Crystal	Symmetry	Case	Theory	Remark	Result	measured
Pt2S2SeTe	Cm	-	r2SCAN+D3(BJ)	-	density of states within about 0.4 eV of the Fermi level 0.186 states/eV per atom	-
Zn3Cu2	Fdd2	(100) face, 6.5 Å film	BEEF-vdW	doubtful: it includes the strain energy of another functional's geometry	surface energy 0.76 J/m²	-
TiZr2Ge2	P4/mbm	(101) face, 11.6 Å film	LDA	-	work function 3.96 eV	-
Na2KCs3P3H3	R3	-	HSE06	-	formation energy -0.36 eV per atom	-
Eu2Hf2O7 (europium hafnate)	Fd-3m	N_O (next to 4 Eu), 1 in 28	PBEsol	-	density of states within about 0.4 eV of the Fermi level 0.743 states/eV per atom; spin polarisation near the Fermi level 99.58 %; net spin moment of the cell 47 μB; largest spin moment on one atom 6.077 μB	-
Al4Co5Ge	P4/mmm	Fe_Co (site 2 of 3), 1 in 20	PBEsol	-	lattice constant a 2.838 Å; lattice constant c 14.10 Å; mean distance from the doped site to its 8 nearest neighbours 2.434 Å; change in volume per atom -0.003 %	-
TaNb3Co8	Imm2	-	MACE-MPA-0 (machine-learned potential)	-	highest zone-centre vibration of the computed cell 297.6 cm⁻¹; energy of mixing from TaCo2 and NbCo2 in the P63/mmc structure -1.867 meV/atom	-
Ag2Au8Cr	P-1	-	PET-OMat-S (machine-learned potential)	not the ground state; without LO-TO splitting	highest zone-center phonon frequency 171 cm⁻¹	-
HfTiN2O	I4mm	V substituting for Ti, 1 in 5	PBEsol	-	substitution energy 2.02 eV	-
TiP2S6	R3	sheet, 2 layers	EV93	-	hole mass (harmonic mean over directions) 1.089 m_e	-
Bi2RuNaO6	R3	-	PBEsol	-	density of states within about 0.4 eV of the Fermi level 0.498 states/eV per atom	-
Pt3SnS8	-	two-dimensional crystal	vdW-DF-cx	-	computed widest gap near the Fermi level 1.460 eV; computed gap between filled and empty levels 1.460 eV	-
AuCuRbCsCl6	I-4m2	-	TASK	-	hole mass (harmonic mean over directions) 0.458 m_e	-
CaRa2SeO6	Fm-3m	(110) face, 5.9 Å film	r2SCAN	-	electron affinity 2.70 eV	-
SnFeLa2O6	R-3	V_Sn^0, 40-atom cell	HSE12s	not the ground state	computed widest gap near the Fermi level 3.763 eV; computed gap between filled and empty levels 3.763 eV; net spin moment of the cell 20 μB; largest spin moment on one atom 4.332 μB	-
CdRb2FCl3	Immm	Ba_Rb, 1 in 10	optB88-vdW	doubtful: it includes the strain energy of another functional's geometry	substitution energy -1.05 eV	-
Zn4SiGeO8	I-4	-	LDA	-	mean electron effective mass 0.29 electron masses	-
Zr3HfSb2As2	P3m1	V_Zr^0 (site 3 of 3), 32-atom cell	rev-vdW-DF2	-	density of states within about 0.4 eV of the Fermi level 0.448 states/eV per atom	-
Ga4Eu	I4/mmm	(100) face, 4.3 Å film	HISS	-	computed band gap 0.00 eV	-
Co13Au2Ni12	Cm	close pair	PET-OMat-S (machine-learned potential)	-	interaction energy of the pair (negative for attraction) -0.071 eV	-
SrTiO3 (STO)	P2_1/m	(100) face, 21.5 Å film	r2SCAN	-	computed band gap 3.81 eV	SrTiO3 (perovskite): band gap = 3.2 eV (n-type anode, band-gap light photon energy)
Pb4S3Te	Cm	Sb substituting for Pb (site 2 of 3), 25% Sb	HSE06	-	computed widest gap near the Fermi level 0.657 eV; computed gap between filled and empty levels 0.000 eV	-
HfSSe	C2/c	two-dimensional crystal, 1 layer	r2SCAN+D3(BJ)	-	cleavage energy 0.33 J/m²	-
Sc2Te3 (scandium(III) telluride)	Fddd	(001) face, 18.2 Å film	PBEsol	-	surface energy 0.41 J/m²	-